First-principles data

- NiAgF₃ (C2/m): r²SCAN+U calculated least direct gap 2.22 eV
- Gd₃NCl₆ (P-1): r²SCAN+rVV10 (remark: the magnetic order is undecided) magnetic moment 0.70 μB/atom
- KMnS2 (C2/c): r2SCAN magnetic moment 0.00 μB/atom
- Pb₂CaSrO₆ (Pmn2₁): r2SCAN calculated least direct gap 1.11 eV